DFT results

Task: estimate the r²SCAN+SOC result for SrCuS2(0 0 1) surface [Cmcm, orthorhombic] (slab thickness = 9.0 Å) (remark: doubtful: it includes the strain energy of another functional's geometry).
Answer: γ_surf 0.6 J m-2